Relaxed structures from a DFT study of the aqueous cleavage of the Si-H bond of Si(OSiH3)2(SiH3)-H (a cluster model of silicon's native oxide) by F⁻ with NH4⁺; 3 further explicit waters, its parts already together

They can include metastable forms and fragments. Learned potentials proposed many of the starting structures.

The reactants' complex (1 F, 20 H, 1 N, 5 O and 4 Si atoms, singlet), relaxed in B3LYP-D4 in a continuum of water:
31
pbc="F F F"
Si -2.196 2.058 0.954
O -2.753 0.927 -0.105
Si -2.384 -0.33 -1.094
Si -0.573 0.151 -2.506
O -2.177 -1.716 -0.237
Si -1.622 -2.367 1.167
H -3.615 -0.561 -1.895
F 0.091 0.127 0.428
N 2.101 -1.494 -0.115
O 3.696 0.583 -1.224
O 1.783 2.088 0.014
O 0.828 0.114 2.963
H -1.817 1.448 2.246
H -3.326 2.993 1.19
H -1.068 2.826 0.384
H -0.024 1.51 -2.267
H -1.045 0.119 -3.922
H 0.52 -0.848 -2.401
H -0.209 -2.791 1.039
H -1.776 -1.422 2.295
H -2.445 -3.573 1.437
H 2.505 -1.886 0.742
H 2.797 -0.873 -0.584
H 1.249 -0.907 0.118
H 1.841 -2.262 -0.742
H 3.611 0.661 -2.187
H 3.032 1.221 -0.854
H 1.354 2.759 -0.536
H 1.086 1.392 0.159
H 0.045 -0.07 3.502
H 0.492 0.123 2.031

The products' complex (1 F, 20 H, 1 N, 5 O and 4 Si atoms, singlet), relaxed in B3LYP-D4 in a continuum of water:
31
pbc="F F F"
Si -0.284 -0.281 2.064
O 0.113 0.633 0.742
Si -0.71 0.756 -0.735
Si -2.479 2.279 -0.987
O -1.887 -0.447 -0.205
Si -2.673 -1.746 -0.784
H -0.382 3.207 1.685
F 0.463 1.952 -1.252
N 3.336 -1.404 0.445
O 1.245 -2.469 -1.075
O -0.169 -0.282 -1.967
O 2.758 1.337 0.71
H -0.249 -1.737 1.79
H 0.768 0.017 3.069
H -1.596 0.098 2.638
H -3.197 2.456 0.31
H -3.493 1.74 -1.942
H -2.13 3.648 -1.468
H -3.238 -1.502 -2.14
H -1.794 -2.945 -0.869
H -3.797 -2.073 0.133
H 2.546 -1.824 -0.108
H 4.227 -1.599 -0.023
H 3.197 -0.366 0.525
H 3.357 -1.818 1.383
H 0.694 -1.716 -1.4
H 0.636 -3.015 -0.555
H 0.487 0.134 -2.548
H -0.502 3.9 1.974
H 2.975 1.854 -0.08
H 1.778 1.216 0.671

An intermediate (1 F, 20 H, 1 N, 5 O and 4 Si atoms, singlet), relaxed in B3LYP-D4 in a continuum of water:
31
pbc="F F F"
Si 2.764 1.688 -0.725
O 2.071 0.203 -0.605
Si 0.427 -0.299 -1.041
Si 0.697 -0.168 -3.375
O -0.276 1.015 -0.231
Si -1.739 1.77 -0.364
H 0.557 -1.558 -0.271
F -1.295 -0.875 -1.467
N -2.644 -2.036 0.594
O 0.5 0.657 2.492
O 2.737 -0.889 1.836
O -1.574 -1.041 2.969
H 4.217 1.521 -0.981
H 2.167 2.466 -1.842
H 2.597 2.466 0.529
H 2.046 0.286 -3.819
H -0.298 0.761 -3.984
H 0.467 -1.504 -3.997
H -2.828 0.977 0.257
H -1.617 3.053 0.369
H -2.076 2.049 -1.78
H -3.645 -1.817 0.541
H -2.155 -1.624 -0.233
H -2.245 -1.641 1.484
H -2.529 -3.055 0.589
H 1.303 0.095 2.404
H 0.297 0.915 1.57
H 2.553 -1.841 1.859
H 2.56 -0.616 0.903
H -2.221 -0.546 3.494
H -0.82 -0.41 2.825
